Computed values

Within HSE, O on F's site next to interstitial F in CaF2 (space group Fm-3m) (in its lowest form at each charge) (remark: not checked against measurements) is found to have a relaxation volume in charge state -1 with the Fermi level at the valence band maximum of 11.1 Å3 and a charge-state -1 relaxation volume, Fermi level pinned to the conduction band edge of -1.0 Å3.

Within r²SCAN, InSb:C (F-43m, N_C = 9.0×10²⁰ cm⁻³, 6.25% of Sb sites) (periodic impurity array (q = 0), undoped r2SCAN+rVV10 latt. params., w/o SOC) (remark: not checked against measurements) is found to have a zone-folding-corrected Fermi velocity ratio vF(doped)/vF(undoped band) of 0.94, a Bloch character of the unfolded band at the Fermi energy of 86 %, a C-derived fraction of the band at the Fermi level EF of 1.3 % and a band weight on replaced host atom (undoped, at FS) of 4.9 %.

a regular Si-O bond near the interface of HfO2/SiO2 on Si(110) (1.0 Å into the amorphous SiO2 from interface 1, the upper (110) face of Si against SiO2, total charge 0, reaction: among the atoms of Si-O + H2, a step that breaks H-H and forms O-H and Si-H) was studied in RPBE (remark: one path at one site in one model; may include a change elsewhere in the stack; not checked against measurements), where its formation energy of the final state from the neutral site and gas-phase H2 equals 1.98 eV.

Within PBEsol on r2SCAN geometries, one impact of a neutral 25 eV Ar atom on free monolayer of h-BN (incident along the normal, aimed at a point 0.1 Å from the middle of the widest gap between the top atoms, on a line that passes 1.35 Å from N at the top and 1.38 Å from B at the top, slab at 0 K, at the moment of the greatest force on the projectile) (remark: not checked against measurements; one trajectory, not a mean) is found to have a potential energy referenced to the undisturbed surface and a distant projectile of 12.08 eV.